r2SCAN with HSE06 band edges predicts that a largely disordered IrLu gate on amorphous HfO2 (remark: a learned potential made the glass; doubtful) has a φBp of 4.338 eV.

r2SCAN+rVV10 with HSE06 band edges predicts that P4/nmm TaMoN(001) on Pnma Sr3GeO(010) (remark: this method failed a lab check: a barrier's change between two metals on one substrate) has a φBn of 0.65 eV and a φBp of 0.01 eV.